SrCa5S6 [C2/m], at 600 K
functional: r2SCAN
frequency ω at which the normalized cumulative κL of 100 nm grains reaches 50%: 93 cm^-1
frequency ω at which the normalized cumulative κL of 100 nm grains reaches 90%: 191 cm^-1

SrRh2P4O14 [P-1], 600 K
functional: r2SCAN
frequency ω at which the normalized cumulative κL of 100 nm grains reaches 50%: 75 cm^-1
frequency ω at which the normalized cumulative κL of 100 nm grains reaches 90%: 393 cm^-1